Computed values

tetragonal (P42/nmc) Hf0.5Zr0.5O2 with Ge on 6.25% of the cation sites (clamped to the polar phase's (001) plane at -1% biaxial strain, in its own lowest orientation, one quasi-random Hf15Zr15Ge2O64 cell) was studied in r²SCAN+rVV10, where its effective CN of Ge equals 4.0, its mean bond distance of Ge to its bonded neighbours equals 1.789 Å, its effective CN of Hf equals 6.3, its mean bond distance of Hf to its bonded neighbours equals 2.114 Å, its effective CN of Zr equals 6.6 and its mean bond distance of Zr to its bonded neighbours equals 2.137 Å.

Within r²SCAN+rVV10, orthorhombic antipolar ZrO2 (space group No. 61, Pbca) containing germanium on 6.25% of its cation sites (coherent with the (001) plane of the polar phase at +2% biaxial strain, in its own most stable orientation, one SQS supercell (Zr30Ge2O64)) is found to have an effective CN of Ge of 5.1, a mean bond distance of Ge to its bonded neighbours of 1.918 Å, an effective CN of Zr of 6.7, a mean bond distance of Zr to its bonded neighbours of 2.162 Å, an effective CN of O of 3.3 and a mean bond distance of O to its bonded neighbours of 2.139 Å.

Within r²SCAN+rVV10, monoclinic (P21/c) ZrO2 with Ge on 9.38% of the cation sites (stress-free, one quasi-random Zr29Ge3O64 cell) (remark: the monoclinic phase is strongly distorted) is found to have an effective CN of Ge of 5.1, a mean bond distance of Ge to its bonded neighbours of 1.888 Å, an effective CN of Zr of 6.4, a mean bond distance of Zr to its bonded neighbours of 2.127 Å, an effective CN of O of 3.1 and a mean bond distance of O to its bonded neighbours of 2.098 Å.

Within r²SCAN+rVV10, tetragonal (P42/nmc) ZrO2 with Ge on 3.12% of the cation sites and Ti on 3.12% of the cation sites (stress-free, one quasi-random Zr30GeTiO64 cell) is found to have an effective CN of Ge of 4.0, a mean bond distance of Ge to its bonded neighbours of 1.793 Å, an effective CN of Zr of 6.5, a mean bond distance of Zr to its bonded neighbours of 2.146 Å, an effective CN of Ti of 4.5 and a mean bond distance of Ti to its bonded neighbours of 1.914 Å.

Within r²SCAN+rVV10, germanium-doped o-Hf0.5Zr0.5O2 (Pbcn), dopant content 37.5% of cation sites (no applied stress, one SQS realization with cell contents Ge12Hf10Zr10O64) is found to have an effective CN of Ge of 5.4, a mean bond distance of Ge to its bonded neighbours of 1.896 Å, an effective CN of Hf of 5.9, a mean bond distance of Hf to its bonded neighbours of 2.082 Å, an effective CN of Zr of 6.0 and a mean bond distance of Zr to its bonded neighbours of 2.109 Å.

t-phase (P42/nmc) Hf0.5Zr0.5O2 with Ge dopants on 6.25% of cation sites and non-charge-compensating vacancies on 3.12% of O sites (no applied stress, one SQS realization with cell contents Hf15Zr15Ge2O62) was studied in r²SCAN+rVV10, where its effective CN of Ge equals 3.1, its mean bond distance of Ge to its bonded neighbours equals 1.960 Å, its effective CN of Hf equals 6.3, its mean bond distance of Hf to its bonded neighbours equals 2.124 Å, its effective CN of Zr equals 6.6 and its mean bond distance of Zr to its bonded neighbours equals 2.141 Å.

Within r²SCAN+rVV10, rutile TiO2–GeO2 with (110) superlattice ordering (2 and 2 cation planes in turn, stress-free, space group Pmma) (remark: not checked against measurements) is found to have an effective coordination number (ECN) of germanium of 6, a max. Ge displacement from ideal site of 0.05 Å and a max. O displacement from ideal site of 0.08 Å.

Within r²SCAN+rVV10, t-phase (P42/nmc) ZrO2 with Ge dopants on 3.12% of cation sites and non-charge-compensating vacancies on 3.12% of O sites (no applied stress, one SQS realization with cell contents Zr31GeO62) is found to have an effective CN of Ge of 2.2, a mean bond distance of Ge to its bonded neighbours of 2.055 Å, an effective CN of Zr of 6.5, a mean bond distance of Zr to its bonded neighbours of 2.147 Å, an effective CN of O of 3.3 and a mean bond distance of O to its bonded neighbours of 2.148 Å.

non-polar orthorhombic (Pbcn) Hf0.5Zr0.5O2 with Ge on 3.12% of the cation sites (stress-free, one quasi-random Zr16Hf15GeO64 cell) was studied in r²SCAN+rVV10, where its effective CN of Ge equals 5.9, its mean bond distance of Ge to its bonded neighbours equals 1.927 Å, its effective CN of Hf equals 5.8, its mean bond distance of Hf to its bonded neighbours equals 2.080 Å, its effective CN of Zr equals 5.8 and its mean bond distance of Zr to its bonded neighbours equals 2.095 Å.

Within r²SCAN+rVV10, an anatase TiO2/GeO2 (001) superlattice (3/1 cation-plane stacking, zero stress, P-4m2 symmetry) (remark: not checked against measurements) is found to have an effective coordination number (ECN) of germanium of 6, a max. Ge displacement from ideal site of 0.00 Å and a max. O displacement from ideal site of 0.11 Å.

Ge-substituted Pca2₁ Hf0.5Zr0.5O2, 9.38% of cation sites (no applied stress, one SQS realization with cell contents Zr15Hf14Ge3O64) was studied in r²SCAN+rVV10, where its effective CN of Ge equals 5.5, its mean bond distance of Ge to its bonded neighbours equals 1.909 Å, its effective CN of Hf equals 6.4, its mean bond distance of Hf to its bonded neighbours equals 2.115 Å, its effective CN of Zr equals 6.4 and its mean bond distance of Zr to its bonded neighbours equals 2.133 Å.

t-phase (P42/nmc) Hf0.5Zr0.5O2 with Ge dopants on 3.12% of cation sites and non-charge-compensating vacancies on 1.56% of O sites (no applied stress, one SQS realization with cell contents Zr16Hf15GeO63) was studied in r²SCAN+rVV10 (remark: the tetragonal cell is distorted, and is tetragonal only on average), where its effective CN of Ge equals 3.0, its mean bond distance of Ge to its bonded neighbours equals 1.927 Å, its effective CN of Hf equals 6.5, its mean bond distance of Hf to its bonded neighbours equals 2.126 Å, its effective CN of Zr equals 6.6 and its mean bond distance of Zr to its bonded neighbours equals 2.149 Å.

Within r²SCAN+rVV10, Ge-doped t-ZrO2 (P42/nmc, 12.5% Ge on cation sites) (no applied stress, one SQS realization with cell contents Zr28Ge4O64) (remark: the tetragonal cell is distorted, and is tetragonal only on average) is found to have an effective CN of Ge of 4.8, a mean bond distance of Ge to its bonded neighbours of 1.850 Å, an effective CN of Zr of 6.4, a mean bond distance of Zr to its bonded neighbours of 2.135 Å, an effective CN of O of 2.9 and a mean bond distance of O to its bonded neighbours of 2.078 Å.

layer-doped t-ZrO2 (P42/nmc, Ge cation fraction 12.5%, adjacent cation planes parallel to the polar phase's bc plane filled in succession) (Zr28Ge4O64 supercell, cell shape and volume relaxed to zero stress) was studied in r²SCAN+rVV10 (remark: the tetragonal cell is distorted, and is tetragonal only on average), where its effective CN of Ge equals 4.7, its mean bond distance of Ge to its bonded neighbours equals 1.849 Å, its effective CN of Zr equals 6.6, its mean bond distance of Zr to its bonded neighbours equals 2.145 Å, its effective CN of O equals 3.0 and its mean bond distance of O to its bonded neighbours equals 2.085 Å.

Within r²SCAN+rVV10, Hf0.5Zr0.5O2:Ge,Ti (6.25 and 6.25 cat%, respectively) in the monoclinic P21/c phase (no applied stress, one SQS realization with cell contents Hf14Zr14Ge2Ti2O64) is found to have an effective CN of Ge of 5.4, a mean bond distance of Ge to its bonded neighbours of 1.910 Å, an effective CN of Hf of 6.6, a mean bond distance of Hf to its bonded neighbours of 2.121 Å, an effective CN of Zr of 6.5 and a mean bond distance of Zr to its bonded neighbours of 2.124 Å.

Within r²SCAN+rVV10, polar orthorhombic (Pca2_1) ZrO2, Ge on 6.25% of cation sites, uncompensated O vacancies on 1.56% of O sites (no applied stress, one SQS realization with cell contents Zr30Ge2O63) is found to have an effective CN of Ge of 4.1, a mean bond distance of Ge to its bonded neighbours of 1.947 Å, an effective CN of Zr of 6.5, a mean bond distance of Zr to its bonded neighbours of 2.137 Å, an effective CN of O of 3.2 and a mean bond distance of O to its bonded neighbours of 2.123 Å.

Within r²SCAN+rVV10, monoclinic (P21/c) Hf0.5Zr0.5O2 with La on 6.25% of the cation sites, Ge on 3.12% of the cation sites and compensating vacancies on 1.56% of the O sites (stress-free, one quasi-random Zr15Hf14La2GeO63 cell) is found to have an effective CN of Ge of 5.8, a mean bond distance of Ge to its bonded neighbours of 1.934 Å, an effective CN of O of 3.3 and a mean bond distance of O to its bonded neighbours of 2.129 Å.

Ge-doped rutile TiO2 (1 Ge replacing Ti in 8 formula units) (C2/m phase, (001) film, biaxial strain of 0%) was studied in r²SCAN+rVV10 (remark: not checked against measurements), where its effective coordination number (ECN) of germanium equals 6, its max. Ge displacement from ideal site equals 0.00 Å and its max. O displacement from ideal site equals 0.06 Å.

the antipolar Pbca phase of Hf0.5Zr0.5O2 with 12.5% of the cations replaced by La, another 6.25% by Ge and 3.12% of the O atoms removed for charge compensation (no applied stress, one SQS realization with cell contents Hf13Zr13La4Ge2O62) was studied in r²SCAN+rVV10, where its effective CN of Ge equals 4.6, its mean bond distance of Ge to its bonded neighbours equals 1.849 Å, its effective CN of O equals 3.1 and its mean bond distance of O to its bonded neighbours equals 2.116 Å.

Within r²SCAN+rVV10, Ge-doped rutile TiO2 (1 Ge replacing Ti in 8 formula units) ((101)-oriented film, in-plane lattice parameters fixed to those of SnO2, space group P1) (remark: not checked against measurements) is found to have an effective coordination number (ECN) of germanium of 5.5, a max. Ge displacement from ideal site of 0.11 Å and a max. O displacement from ideal site of 0.12 Å.